DFT results

Formula & Space group & Functional & Magnetic moment [μB/atom] \\
\hline
Sc3Ge7 & Cmmm & GGA-PBEsol & 0.00 \\
CaZn(CO$_{3}$)$_{2}$ & R-3 & r²SCAN & 0.00 \\
PbLa$_{4}$Se$_{3}$ & I4/mmm & r²SCAN+rVV10 & 0.00 \\
La$_{2}$FeGaO$_{6}$ & P2$_{1}$/c & r²SCAN & 0.00 \\